First-principles data

- the reaction Ru(cymene)(chd)* → Ru(chd)* + cymene* on Ru(10-15) precovered with 5.9 O per nm², 1.69 nm² cell, chd: 1,3-cyclohexadiene, cymene: p-cymene: harmonic transition-state theory on rev-vdW-DF2 (remark: this method missed its lab check on clean surfaces' barriers; the layer rearranges into a higher form than its reference, and a lower one may exist; an adsorbate's ring lies on the surface, and has nearly left its metal; an adsorbed state may be short-lived; it may split as it lands; the barrier may be far too high, as the path may not begin at the reactant's lowest pose; the search may have missed a lower arrangement of the layer; the path may rise further; only an estimate, as no saddle converged; may be too fast, as any rise to the separated fragments isn't counted) log10 of the forward rate constant in s⁻¹ (200 °C) 5.8, log10 of the forward rate constant in s⁻¹ (300 °C) 7.1, log10 of the forward rate constant in s⁻¹ (400 °C) 8.0
- reaction Rh(MeCp)(chd)* + O* → Rh(cyclo[CH2CHCHCHCHCH])(MeCp)* + OH* on Rh(211) precovered with 7.9 O per nm², 1.78 nm² cell, chd: 1,3-cyclohexadiene: harmonic transition-state theory on rev-vdW-DF2 (remark: this method missed its lab check on clean surfaces' barriers; the layer rearranges into a higher form than its reference, and a lower one may exist; an adsorbate's ring lies on the surface, and has nearly left its metal; may be too fast, as any rise to the separated fragments isn't counted) log10 of the forward rate constant in s⁻¹ (200 °C, per site at unit coverages) 3.4, log10 of the forward rate constant in s⁻¹ (300 °C, per site at unit coverages) 4.9, log10 of the forward rate constant in s⁻¹ (400 °C, per site at unit coverages) 6.0